Compound  System  Method  Remark  Result
rocksalt CaO with 1 Ca replaced by Zn in a supercell of 16 formula units  I4mm structure at its equilibrium lattice parameters  r²SCAN+rVV10  not checked against measurements; functionals give different space groups  average Ca bond length 2.377 angstrom; min. Ca bond length 2.351 angstrom; effective number of nearest neighbors around Ca 6; max. Ca displacement from ideal site 0.03 angstrom; average Zn bond length 2.306 angstrom; min. Zn bond length 2.284 angstrom
inward transport of F at the Si-terminated C49-TiSi$_2$(021) surface  axes a < c < b, 1.2 F atoms/nm², from its most stable site on the surface to that up to 2.37 Å deep  BEEF-vdW on rescaled rev-vdW-DF2 geometries  not checked against measurements; the real surface would probably be partly covered by its own adatoms  overall activation energy (no ZPE) 3.41 eV
amorphous Ga-Zn oxide (Ga:Zn = 1:1)  12 non-hydroxyl O atoms (those within 4 Å of the defect) at interstitial H (charge +1; as a hydroxyl; nearest metals Zn at 2.3 Å, Zn at 2.4 Å, Zn at 2.4 Å, Zn at 2.6 Å and Ga at 3.6 Å)  r2SCAN  not checked against measurements; a learned potential made the glass; without the cell's charged background, about 0.2 eV higher per unit of positive charge  mean O 1s binding energy shift in the initial-state approximation, relative to the same atoms without the defect 0.03 eV
reactant complex of the gas-phase ligand exchange Ru(dmpd)2 + AlCl3 → Ru(dmpd)Cl + Al(dmpd)Cl2  singlet; dmpd: 2,4-dimethylpentadienyl  ωB97X-D3(BJ)  -  Ru-C bond length (bond that breaks during the reaction) 2.20 angstrom; Mayer bond order of the Ru–C bond broken in the reaction 2.69; Al-Cl bond length (bond that breaks during the reaction) 2.15 angstrom; Mayer bond order of the Al–Cl bond broken in the reaction 1.04; d(Ru–Cl) for the bond formed by the reaction 3.85 angstrom; Mayer bond index of the Ru-Cl bond that the reaction creates 0.03